Calculated properties

formula & space group & functional & Curie temp. [K] & mean-field transition temperature T_MF [K] & Curie–Weiss temperature [K] & energy width of the spin-wave spectrum [meV] \\
\hline
Rb2AlTe3O12 & R-3m, rhombohedral & r²SCAN & 67 & 109 & 109 & 486 \\